Computed values

Task: estimate the SCAN+rVV10 result for a neutral Cu monovacancy in cubic TiCu$_3$LiTe$_4$ (No. 215) (relative to the pure elements, supercell of 36 atoms) (remark: doubtful: it includes the strain energy of another functional's geometry).
Answer: formation enthalpy 0.8 eV

Q: What does MACE-MPA-0 (machine-learned potential) give for a neutral Ag monovacancy (site 2 of 4) in tetragonal CuAg$_7$ (No. 123) (in the copper-rich limit, using a cell of 32 atoms)?
A: The formation enthalpy is 0.8 eV.

Q: What does SCAN+rVV10 give for the neutral O interstitial in rhombohedral Ga$_3$PSb$_2$ (No. 146) (relative to the pure elements, supercell of 24 atoms) (remark: doubtful: it includes the strain energy of another functional's geometry)?
A: The formation enthalpy is -2.3 eV.

Q: What does DFT-PBEsol give for a neutral Cu interstitial in orthorhombic Cu$_2$RbBr$_3$ (No. 63) (relative to the pure elements, supercell of 24 atoms)?
A: The formation enthalpy is 2.3 eV.

Q: What does DFT-PBEsol give for a neutral S monovacancy (site 3 of 4) in triclinic VTi$_2$ZrS$_8$ (No. 2) (relative to the pure elements, supercell of 36 atoms)?
A: The formation enthalpy is 2.2 eV.

Q: What does SevenNet-0 (machine-learned potential) give for neutral Au on the Y site in tetragonal Ga$_4$Au$_3$PdY$_2$ (No. 115) (relative to the pure elements, supercell of 30 atoms) (remark: doubtful: it relaxed to a cell whose proportions differ from the given one's by over 8%)?
A: The formation enthalpy is 2.6 eV.

Task: estimate the DFT-PBEsol result for a neutral Sb interstitial in tetragonal Ni$_4$ZrHf$_2$Sb$_4$ (No. 121) (relative to the pure elements, supercell of 33 atoms).
Answer: formation enthalpy 1.6 eV

Q: What does DFT-PBEsol give for a neutral Te monovacancy (site 1 of 5) in trigonal Zn$_4$Hg$_2$SeTe$_5$ (No. 156) (relative to the pure elements, supercell of 36 atoms)?
A: The formation enthalpy is 2.9 eV.

Task: estimate the DFT-r2SCAN result for neutral Pd on the Mg site (next to 7 Mg and 7 Pd) in rhombohedral Pd$_3$Mg$_4$ (No. 148) (in the magnesium-rich limit, using a cell of 28 atoms).
Answer: formation enthalpy 1.9 eV

Q: What does DFT-HSE06 give for a neutral Ti monovacancy in orthorhombic TiGeO$_4$ (No. 26) (relative to the pure elements, supercell of 24 atoms) (remark: doubtful: it includes the strain energy of another functional's geometry)?
A: The formation enthalpy is 14.0 eV.

Task: estimate the SevenNet-0 (machine-learned potential) result for a neutral Sr monovacancy in cubic SrNaAs (No. 216) (relative to the pure elements, supercell of 24 atoms).
Answer: formation enthalpy 2.8 eV

Task: estimate the DFT-HSE06 result for a neutral Al vacancy (site 2 of 4) in YZr3Al8 (P3m1) (36-atom cell, from the pure elements) (remark: doubtful: it includes the strain energy of another functional's geometry).
Answer: formation enthalpy 2.6 eV